DFT results

Compound & Space group & Case & Theory & Remark & Result \\
\hline
reconstructed bare monoclinic HfO2(001) with O then replaced by 2 F at 11.4 per nm² & - & recoil ejection of HfF from the surface, kick along the outward normal to the group HfF as a whole with ligands that it shared with its neighbours, which has 2 Hf-O, 4 Hf-F and 1 F-Hf bonds to the surface and whose Hf lies 1.22 Å below the highest atom, 1.06 nm² cell at 0 K, one trajectory after a recoil of 20.23 eV & r²SCAN molecular dynamics & may be off, as the trajectory didn't conserve energy well & rise in potential energy 131.63 fs into the simulation 11.41 eV; rise in potential energy 159.53 fs into the simulation 12.18 eV; rise in potential energy 192.32 fs into the simulation 11.55 eV; rise in potential energy 231.48 fs into the simulation 14.53 eV; rise in potential energy 271.25 fs into the simulation 13.08 eV; rise in potential energy 310.25 fs into the simulation 14.76 eV \\
reaction Ni(iPr-amd)2* → Ni(iPr-amd)* + iPr-amd* on Al/Ni-terminated NiAl(110) precovered with 8.5 H per nm² & - & 1.64 nm² cell, iPr-amd: N,N'-diisopropylacetamidinate & rev-vdW-DF2 & this method missed its lab check on clean surfaces' barriers; the barrier may be far too high, as the path may not begin at the reactant's lowest pose; the surface itself rearranges; the clean surface was searched harder than the layer; DFT didn't follow the whole path; it binds differently on the clean surface & ΔETS relative to the clean surface (gas-phase reference for both) 0.87 eV \\
CH4 adsorbed on Si-terminated tetragonal WSi2(112) precovered with 4.8 CH3 per nm² & - & 1.24 nm² cell & RPBE//rev-vdW-DF2 & the same calculation in rev-vdW-DF2 missed its lab check on clean surfaces & adsorption energy E_ads (negative = bound) 0.10 eV; adsorption energy difference from the bare surface (positive if weaker) 0.03 eV \\
GeS2 in non-crystalline form & - & one triplet O2 molecule, at one cell's bottleneck, in a ring of 9 Ge and 9 S atoms, centred 2.48 Å from the nearest atom of the undisturbed glass, closest contact O to S 3.00 Å & transition-state theory on r²SCAN+rVV10 & not checked against measurements; a learned potential made the glass; the search can miss sites where the gas takes an electron or reacts; the top is approximate, as no saddle converged; uncertain by an order of magnitude or more; a real film may be far more permeable & decadic logarithm of the gas permeability coefficient in mol·m⁻¹·s⁻¹·Pa⁻¹ for that cell at infinite dilution and 25 °C -17.1; decadic logarithm of the gas permeability coefficient in mol·m⁻¹·s⁻¹·Pa⁻¹ for that cell at infinite dilution and 200 °C -16.0; decadic logarithm of the gas permeability coefficient in mol·m⁻¹·s⁻¹·Pa⁻¹ for that cell at infinite dilution and 400 °C -15.4 \\
amorphous phase of In-Ga-Zn-O with 2:3:1 cation stoichiometry & - & H atom (neighbours Ga at 1.82 Å (which has 4 O), In at 1.87 Å (5 O); nearest O at 2.50 and 2.65 Å) at an O vacancy holding one H (charge 0; as H on metal; the missing O was bonded to 1 In and 2 Ga; nearest metals Ga at 1.7 Å, In at 2.2 Å, Ga at 2.4 Å, Ga at 3.4 Å and Ga at 3.8 Å) & r²SCAN & not checked against measurements; a learned potential made the glass; this form is never the stable one in HSE06 & one-third of the trace of the ¹H hyperfine tensor 19.8 MHz; A_min(¹H) (hyperfine principal value of smallest magnitude) 18.7 MHz; principal ¹H hyperfine coupling constant of intermediate magnitude 19.1 MHz; strongest principal hyperfine coupling to the hydrogen-1 nucleus 21.6 MHz \\
a-InGaZnO4 (cooling rate 270 K/ps) & - & Ga atom (neighbours O at 1.88, 1.88, 1.92 and 2.05 Å; H at 1.68 Å; nearest metal Zn at 3.12 Å; 1.68 Å from the defect) at an O vacancy with one H 2.3 Å away (charge -1; as H on metal; the missing O was bonded to 2 In and 2 Zn; the metals nearest to the vacant site are Zn at 1.6 Å, In at 1.8 Å, Zn at 1.9 Å, In at 2.3 Å and Ga at 3.4 Å) & HSE06 ΔSCF on r²SCAN geometries & not checked against measurements; a learned potential made the glass; it may ionize in a larger cell; metals trap two of the electrons, and in HSE06 such forms are almost never as stable as charge +1; without the cell's charged background, about 0.2 eV higher per unit of positive charge & ΔEB(Ga 2p) with respect to the pristine-film Ga average -0.36 eV \\
Ti(NMe2)4 adsorbed on Ge(100)-(2×1), with one H on each dimer atom & - & coverage 0.78 per nm², intact & r²SCAN+rVV10 & not checked against measurements & adsorption energy (negative if bound) -0.66 eV \\
α-Al2O3 & R-3c & Re on Al's site, charge -1, spin 1/2, about C1 symmetry, nucleus: Al with 6 O at 1.81 to 1.99 Å, 3.51 Å from the atom with the most spin & DD-PBE0 on HSE06 geometries & - & ²⁷Al CQ -4.17 MHz; N↑ − N↓ in the atom's Voronoi cell 0.001 electrons \\
gaseous La(SiMe3)Cl2 & - & name: dichloro(trimethylsilyl)lanthanum & ωB97M-V//ωB97X-D3(BJ) & - & fraction of the vertically ionized orbital outside the occupied free-atom shells 5 %; RMS radius of the orbital vacated by vertical ionization 1.9 Å \\
polar Pca2_1 Hf0.5Zr0.5O2(001) slab between the Ti faces of two TiN(111) electrodes shorted together & - & 8 cation planes thick, ordered alloy, rock-salt TiN strained to fit the film, single domain, polarization counted from cubic fluorite, with Si in place of all the outermost cations at its top interface, at the bottom electrode & TASK on r²SCAN+rVV10 geometries & the same calculation in r2SCAN+rVV10 missed its lab check; an interface reacted; includes any change in the interface's bonding & change in the interfacial barrier EC − EF on ferroelectric switching (P away from minus toward the electrode) 0.58 eV \\
H_i near the SiO2/Al0.25Ga0.75N interfaces (polar faces of Al0.25Ga0.75N) & - & 2.6 Å into the Al0.25Ga0.75N from interface 2, the N face, (000-1), of Al0.25Ga0.75N against SiO2, bonded to 1 N at charge +1, bonded to 3 Al at charge -1 & HISS & one site in one model; its depth differs with its charge; the same calculation in HSE06 missed its lab check & thermodynamic charge transition level ε(+1/-1) referenced to the Al0.25Ga0.75N valence band maximum 3.55 eV \\
amorphous In-Ga oxide (In:Ga = 1:5) & - & Ga atom (neighbours O at 1.82, 1.86, 1.88 and 1.97 Å; nearest metal Ga at 2.75 Å; 2.55 Å from the defect) at an O vacancy (charge +2; the missing O was bonded to 1 In and 2 Ga; nearest metals Ga at 2.4 Å, Ga at 2.6 Å, In at 2.6 Å, In at 3.0 Å and Ga at 3.1 Å) & HSE06 on r²SCAN geometries & such values missed their lab check; a learned potential made the glass; includes a lasting rearrangement of the glass; the sign means little, as η is near 1 & ⁷¹Ga C_Q 27.3 MHz; EFG asymmetry parameter η 0.94 \\
2-atom Ta cluster on the bare ZrN(100) surface & - & lowest form found, unreacted with the surface & r²SCAN+rVV10 & this method missed its lab check & Eb = [n E_adatom/slab − E_cluster/slab − (n − 1) E_slab]/n 1.01 eV; reaction energy for cluster(N) → cluster(N−1) + isolated adatom, all adsorbed 2.03 eV; energy per atom above the bulk-metal reference 2.48 eV; average energy per atom needed to remove all atoms of the cluster from the surface to vacuum as free atoms 5.83 eV \\
Si-Si oxidation in SiF3-Si(GeH3)3 (SiGe model cluster) by H2O2(aq) & - & 3 further explicit waters, etchant at 1 mol/L, multistep oxidation & B3LYP-D4/C-PCM & this method missed its lab check & free energy rise between the two structures that determine the ωB97M-V barrier (25 °C) 51.9 kJ mol⁻¹ \\
non-crystalline Ga-Zn oxide of metal composition Ga:Zn = 5:1 & - & O atom (bonded to 2 Ga and 1 Zn; 2.92 Å from the defect) at an O vacancy holding one H (charge +1; as H on metal; the missing O was bonded to 3 Ga; nearest metals Ga at 1.7 Å, Ga at 2.7 Å, Ga at 2.8 Å, Ga at 3.1 Å and Ga at 3.4 Å) & LAK on r²SCAN geometries & such values missed their lab check; a learned potential made the glass; the sign means little, as η is near 1 & ¹⁷O C_Q 5.08 MHz \\
reaction AlH2(dmap)* → AlH(dmap)* + H* on Al/Cu-terminated θ-CuAl2(101) & - & dmap: 1-dimethylamino-2-propoxide & harmonic transition-state theory on rev-vdW-DF2 & this method missed its lab check on barriers; a bond is so stretched that an adsorbate may be little more than its pieces; the path may not begin at the reactant's pose & log10(kf/s⁻¹) at 200 °C 9.5; log10(kf/s⁻¹) at 300 °C 10.0; log10(kf/s⁻¹) at 400 °C 10.4 \\
2H-AlN & - & substitutional Mg on the Al site adjacent to substitutional Ti on the Al site (Mg(Al)–Ti(Al)), charge -1, spin 1/2, about Cs symmetry, nucleus: Mg with 4 N at 2.01 to 2.07 Å, part of the defect, 3.0 Å from the atom with the most spin & HSE06 & the isotropic part lacks core polarization & ²⁵Mg A-tensor eigenvalue closest to zero -0.12 MHz; intermediate-magnitude principal value of the ²⁵Mg hyperfine tensor 0.35 MHz; largest-magnitude ²⁵Mg A-tensor eigenvalue 0.45 MHz \\
gas-phase ligand-exchange reaction Sn(CH3)4 + Si2H6 → SnH(CH3)3 + CH3SiH2SiH3 & - & - & ωB97M-V//ωB97X-D3(BJ) & - & Eckart tunnelling factor κ at 100 °C for the highest TS 1.1; Eckart tunnelling factor κ at 200 °C for the highest TS 1.1; Eckart tunnelling factor κ at 300 °C for the highest TS 1; Eckart tunnelling factor κ at 400 °C for the highest TS 1 \\
SiFI2(ads) → SiI2(ads) + F(ads) on Ti5Si3(0001) with mixed Si/Ti termination & - & - & r²SCAN+rVV10//rev-vdW-DF2 & not checked against measurements; run without spin, with rev-vdW-DF2's change with spin added; the program warned about an electronic state & reaction energy with each species adsorbed separately -1.24 eV \\
amorphous indium gallium zinc oxide (In:Ga:Zn = 1:1:4 in atomic ratio) with interstitial hydrogen & - & 156-atom sample no. 2 & HSE06 & a learned potential made the glass; the activation energy is too high, to judge by measurements & long-range migration enthalpy Em from the ground-state site, q = +1 1.26 eV \\
reaction Al(Me-amd)(C2H5)2* → Al(C2H5)2* + Me-amd* on Al-terminated Ni2Al3(10-11) & - & Me-amd: N,N'-dimethylacetamidinate & rev-vdW-DF2 & this method puts whole depositions too far uphill & reaction energy with each species adsorbed separately -0.20 eV \\
cubic GaSb & F-43m & in compression along [110], other stresses relaxed & RPBE & - & true stress in compression at 12% strain 10.4 GPa; true stress in compression at 14% strain 11.7 GPa; true stress in compression at 15% strain 11.8 GPa; true stress in compression at 15.5% strain 11.6 GPa; true stress in compression at 16% strain 11.1 GPa \\
reactant complex of the gas-phase ligand exchange NbH3Cp2 + Zn(C2H5)2 → NbH2(C2H5)Cp2 + ZnH(C2H5) & - & singlet & ωB97M-V//ωB97X-D3(BJ) & not checked against measurements & enthalpy at 298 K with respect to the infinitely separated reactants -45.1 kJ mol⁻¹ \\
the reaction CHCHCHCHCHCH* → CHCHCHCCHCH* + H* on Rh(100) & - & - & r²SCAN+rVV10//rev-vdW-DF2 & the same calculation in rev-vdW-DF2 missed its lab check & Ea from the adsorbed reactant 0.51 eV \\